DFT results

HSE06 run on BN (F-43m, cubic), N vacancy neighboring Si on the B site, charge -1, spin 1/2, about C1 symmetry, nucleus: B with 3 N at 1.54 to 1.62 Å and 1 Si at 2.00 Å, 2.72 Å from the atom with the most spin (remark: in a test radical the isotropic part was over 25% off the all-electron value) finished: principal ¹¹B hyperfine coupling constant of smallest magnitude = 25.7 MHz, boron-11 HFC principal value (second largest in magnitude) = 26.2 MHz, principal ¹¹B hyperfine coupling constant with the largest absolute value = 40.8 MHz, core contribution to A_iso(¹¹B) = -3.91 MHz